DFT results

an O vacancy near the interface of amorphous SiO2 on amorphous InGaZnO4, 3.3 Å into the amorphous InGaZnO4 from interface 1, at a site bonded to 1 Ga + 1 In + 2 Zn; HSE06 hybrid DFT (remark: one site in one model; this method missed its lab check); isotropic In-115 hyperfine coupling of the atom with the most spin (charge state +1) 4057.2 MHz